First-principles data

Q: What does transition-state theory on rev-vdW-DF2//r2SCAN+rVV10 give for the reaction benzotriazole → C6H4N3* + H* (by C-H scission) on Ru (0001), bare (A = 1.01 nm², P = 10 Pa) (remark: this method missed its lab check on sticking probabilities; with estimated vibrations)?
A: The log10 of the rate constant of the reaction from the adsorbed state in s⁻¹ (250 °C) is 5.2.

Q: What does transition-state theory on HSE06-D3(BJ)//r2SCAN+rVV10 give for the reaction O-H* + Ru(tmm)(CO)3 → O-Ru(CO)3(tmm·H)* (Ru(tmm)(CO)3 = tricarbonyl(trimethylenemethane)ruthenium) at a full inhibitor layer of tris(dimethylamino)(methyl)silane (bound by SiMe(NMe2)3 + H* → SiC5H15N2* + C2H7N; 1.4 per nm²) on amorphous SiO2 with 4.1 OH/nm² (A = 1.45 nm², P = 10 Pa) (remark: not checked against measurements; from a constrained structure, not a true saddle; one patch of a glass that a learned potential made; the slab has a lower form; with estimated vibrations)?
A: The Arrhenius activation energy of the reaction from the adsorbed state (250 °C) is 1.53 eV, the log10 of the rate constant of the reaction from the adsorbed state in s⁻¹ (250 °C) is -2.9, the log10 of the reverse rate constant in s⁻¹ (250 °C) is 3.6 and the log10 of the forward rate per site in s⁻¹, ignoring the reverse reaction (250 °C) is -10.6.

Q: What does rev-vdW-DF2 give for the reaction AlBr* → Al* + Br* on Al-terminated Al3Ta(110) (remark: the saddle is mainly another motion than the bond's breaking)?
A: The Al-Br distance in the transition state (breaking bond) is 2.42 Å, the magnitude of the transition state's imaginary frequency (rigid slab) is 26 cm-1, the net Bader charge on the adsorbate in the transition state is -0.31 e and the zero-point correction to the forward barrier is -0.02 eV.

Q: What does transition-state theory on ωB97M-V//r2SCAN+rVV10 give for the reaction Mo(C6H6)* + H2 → MoH(C6H6)* + H* (with that H on an atom that held the fragment, with further changes of bonds) on amorphous Si3N4 with 4.3 NH2 and 4.3 NH per nm², carrying the product of Mo(C6H6)2 → Mo(C6H6)* + C6H6 (A = 1.16 nm², P = 10 Pa) (remark: not checked against measurements; a lower path may exist; includes a rearrangement of the surface; its edge-sharing tetrahedra may be unusually reactive; one patch of a glass that a learned potential made; the adsorbed molecule has a nearly broken bond; the precursor's own reaction is doubtful; the slab has a lower form)?
A: The Arrhenius activation energy of the reaction from the adsorbed state (250 °C) is 1.74 eV, the log10 of the rate constant of the reaction from the adsorbed state in s⁻¹ (250 °C) is -3.8 and the log10 of the forward rate per site in s⁻¹, ignoring the reverse reaction (250 °C) is -12.8.

Task: estimate the r2SCAN + Boltzmann transport with electron-phonon scattering result for Hg2Rh in P4/mmm, tetragonal (remark: this method missed its lab check on Hall coefficients for a constant mean free path).
Answer: ordinary weak-field Hall coefficient at 295 K (negative if electron-like) (field along a) -0.372 ×10⁻¹⁰ m³/C, ordinary weak-field Hall coefficient at 295 K (negative if electron-like) (field along c) -0.363 ×10⁻¹⁰ m³/C, ordinary weak-field Hall coefficient at 295 K (negative if electron-like) (averaged over directions) -0.369 ×10⁻¹⁰ m³/C and phonon-limited Hall mobility at 295 K (from the means over directions) 7.5 cm²/(V s)

Task: estimate the HSE06 (relaxed in HSE06) result for the N-for-O substitution in amorphous In-Zn oxide with 1 In to every 3 Zn (O site originally coordinated by three Zn at 1.95, 2.00 and 2.03 Å and one In at 2.05 Å) (remark: a learned potential made the glass; not checked against measurements, and a related check on crystals missed; one site in one model).
Answer: transition level below conduction band (+1/0) 0.54 eV, transition level below conduction band (0/-1) 0.98 eV, transition level above valence band (+1/-1) 1.26 eV, transition level above valence band (+1/0) 1.48 eV and transition level above valence band (0/-1) 1.04 eV

Task: estimate the ωB97M-V/SMD//B3LYP-D4 result for HCl-mediated Si–N bond cleavage in the Si(OH)3-N(SiH3)2 cluster model of SiN_x in water (3 extra explicit H2O, [preassociated etchant] = 1 M, direct route, no adduct) (remark: this method missed its lab check; ωB97M-V's Si-N barriers are far below those from measured etch rates).
Answer: Gibbs energy barrier at 25 °C (largest rise from the reactants or any minimum reached first) 55.0 kJ/mol and log10 of the Eyring rate per bond in s⁻¹ (25 °C, 1 mol/L of preassociated etchant) 3.2

Task: estimate the PBEsol ΔSCF on r2SCAN+rVV10 geometries result for a Mo atom (bonded to 6 C) of intact adsorbed Mo(CO)6 on bare cubic TaN(100), distorted (coverage 0.65 per nm²) (remark: its lab check passed, but had no case like this; the thin slab distorts; the surface is metastable, as it has a lower form; the slab is probably too thin, so it may be 0.4 eV off; its calibration, in a metal, may not carry over; less sure for a transition metal in a compound).
Answer: core-level Mo 3d5/2 binding energy (from the Fermi level, calibrated to one measured line) 228.06 eV

Task: estimate the scalar-relativistic r2SCAN result for an isolated neutral Cd–Os atom pair (zero of energy at infinitely separated atoms, lowest electronic state obtained) (remark: not checked against measurements).
Answer: interaction energy (0.9 Å apart) 439.0 eV and interaction energy (1 Å apart) 273.2 eV

Q: What does HISS give for near-interface oxygen vacancy in a-Hf0.5Zr0.5O2/a-SiO2 (layer: amorphous Hf0.5Zr0.5O2, distance from interface 1: 5.6 Å, bonded atoms: 3 Zr) (remark: one site in one model; not converged with the cell's size; the same calculation in HSE06 missed its lab check)?
A: The effective correlation energy U (charge 0) is 0.39 eV and the effective correlation energy U (charge -1) is 0.10 eV.

Q: What does transition-state theory on optB88-vdW//r2SCAN+rVV10 give for bis(ethylcyclopentadienyl)ruthenium adsorbed on a full inhibitor layer of hexafluoroacetylacetone (enol) (bound by Hhfac → C5HO2F6* + ½ H2; 2.8 per nm²) on bare TiN(100) surface (1.78 nm² surface unit cell) (remark: not checked against measurements; its electronic state is in doubt; with estimated vibrations)?
A: The log10 of the rate constant of molecular desorption in s⁻¹ (150 °C) is 9.5, the log10 of the rate constant of molecular desorption in s⁻¹ (250 °C) is 11.2 and the log10 of the rate constant of molecular desorption in s⁻¹ (350 °C) is 12.3.

Q: What does r2SCAN meta-GGA give for an O atom (bonded to 3 Ga; 3.58 Å from the defect) at interstitial H (charge -1; as a hydroxyl; nearest metals Zn at 2.5 Å, Ga at 2.5 Å, Ga at 2.6 Å, Ga at 2.8 Å and Ga at 3.2 Å) in amorphous In-Ga-Zn-O (In:Ga:Zn = 2:3:1) (remark: not checked against measurements; a learned potential made the glass; metals trap two of the electrons, and in HSE06 such forms are almost never as stable as charge +1; without the cell's charged background, about 0.2 eV higher per unit of positive charge; with the core hole its sign may differ)?
A: The initial-state O 1s binding-energy shift (relative to its element's mean in the defect-free film) is 0.69 eV and the initial-state O 1s binding-energy shift (relative to the same atom without the defect) is -0.12 eV.